Computed values

* intermetallic Zr₃Pd₁₂Cd in P4/mmm, no. 123: r²SCAN formation energy per atom -0.74 eV/atom
* Zr₂Sb₂H in P-4m2, no. 115: r²SCAN shear modulus of elasticity 55 GPa, Young's modulus 134 GPa
* intermetallic TiPd₂Al₃ in P4/mmm, no. 123, (110) face: r²SCAN surface energy 1.56 J m-2
* Dy2FeAsO7 in Imma: r²SCAN+U calculated density 7.54 g/cm3, ΔE vs. competing phases 63 meV per atom
* intermetallic Zr₂Mn₃Ni₄ in C2/m, no. 12: r²SCAN elongation of the Wulff polyhedron 1.08, ECS flatness 1.04, largest {hkl} Wulff area fraction 17 %, mean surface energy of the equilibrium morphology 1.93 J m-2, E_f of a 5 nm nanoparticle -0.058 eV/atom, particle sphericity from the Wulff construction 0.96
* indium gallium arsenide InGa₇As₈ in F-43m, no. 216, interstitial C: r²SCAN, against HSE06's band edges EC − ED 0.17 eV, ionisation energy of the defect's deepest level with respect to the closer band edge 0.17 eV
* Co2MnGa in P4/mmm: r²SCAN magnetization M 1.11 μB per atom [experimental value: Co2MnGa (cubic Heusler, Fm-3m): saturation moment per atom = 1.01 μB]
* strontium platinum germanide SrPtGe₃ in I4mm, no. 107: r²SCAN magnetization M 0.00 μB per atom
* nickel gold antimonide NiAuSb₂ in P-3m1, no. 164: r²SCAN average volume per atom 20.4 Å3/atom
* Sr16Co7InNb8O48 in Fm-3m: r²SCAN+U maximum eigenvalue of the hole effective-mass tensor 6.52 mₑ, splitting between the top two valence bands at the VBM 0.00 eV, minimum VB1–VB2 splitting over states near the VBM 0.00 eV, depth of the highest opposite-spin valence state below the valence band maximum 0.00 eV
* ZrTiPd in Amm2: r²SCAN, with faces that a learned potential relaxed and DFT didn't 5 nm particle formation energy from slabs optimized with a machine learning potential rather than DFT -0.129 eV/atom
* hafnium zirconium nitride Hf₃Zr₅N₈ in R-3m, no. 166, (01-12) face, slab: large: r²SCAN DFT-r2SCAN OH adsorption energy -1.84 eV
* InSbTe₃ in R-3m, no. 166, elements: metals: r²SCAN+rVV10 formation energy of the most stable exchange antisite pair -0.16 eV
* Mn7Os3 in P21: r²SCAN formation energy per atom -0.10 eV/atom
* intermetallic Pd₃Bi in Pmma, no. 51, (221) face: r²SCAN vacuum work function 4.52 eV
* lithium niobium oxide Li₅NbO₅ in C2/c, no. 15: r²SCAN formation energy per atom -2.44 eV/atom